First-principles data

According to MACE-MPA-0 (machine-learned potential), MgNi$_{2}$B$_{2}$ (space group I4/mmm) has a Hill shear modulus of 87.74 GPa, an E$_{Hill}$ of 224.7 GPa, an elastic constant C$_{11}$ of 267.0 GPa, an elastic constant C$_{12}$ of 145.0 GPa, an elastic constant C$_{13}$ of 111.6 GPa and an elastic constant C$_{33}$ of 266.1 GPa.
At the N12 level, ordered Ga$_{0.5}$Al$_{0.5}$N (space group P4/mmm) (-1.5% [100] uniaxial strain) shows an energy difference ΔE with respect to the unstrained lattice of 3.144 meV atom⁻¹ and a σ$_{uniaxial}$ (tensile > 0) of -7.752 GPa.
According to MACE-MPA-0 (machine-learned potential), Ti$_{2}$NbAl$_{3}$ (space group P$\bar{6}$m2) has an elastic constant C$_{44}$ of 83.39 GPa, a Poisson's ratio (Voigt–Reuss–Hill average) of 0.344, a polycrystalline longitudinal elastic wave velocity v$_{l}$ of 6.569 km/s, a transverse elastic wave velocity in the polycrystal of 3.207 km/s and a Debye temperature from elastic constants of 419.0 K.
At the DFT-HSE06 level, MoSi$_{2}$C$_{3}$ (space group P6$_{3}$mc) shows a computed band gap of 0.0 eV.
According to DFT-PBEsol, InGa$_{3}$As$_{2}$Sb$_{2}$ (space group R3m) ((11$\bar{2}$0)-plane biaxial strain: -3%) has a lowest optical phonon frequency at Γ (imaginary shown as negative) of 23.99 cm^-1.
At the vdW-DF level, Au$_{5}$Ag (space group P$\bar{6}$m2) shows a mean atomic volume of 19 Å³/atom.
According to DFT-HSE06, Ti2N (space group P63/mmc) has a computed band gap of 0.0 eV.
At the SCAN level, GeTe$_{3}$ (space group P4/mmm) shows a mean atomic volume of 29 Å³/atom.